{"compound": "indium(III) sulfide (In2S3)", "space_group": "R-3c", "system": "(11-20)-plane biaxial strain: -1%", "method": "hybrid DFT (HSE06)", "theoretical minimum direct band gap [eV]": 1.743, "E(ε) − E(0) [meV/atom]": 1.675, "mean biaxial stress (tension positive) [GPa]": -1.224, "experiment": "unstrained In2S3 (β, I41/amd): smallest direct gap = 2.03 eV (300 K, optical)"}